Simulation summary

[r2SCAN+rVV10] bare Ru(0001), reaction Si(nBu)(OH)3 → C4H11O3Si* + H* (by C-H scission; Si(nBu)(OH)3 = butyltrihydroxysilane), 1.01 nm² cell (remark: crowded by its periodic images): Bader charge on the reacting Ru atom in the transition state = 0.03 e, Bader charge on the reacting C atom in the transition state = -0.97 e, Bader charge on the reacting H atom in the transition state = -0.03 e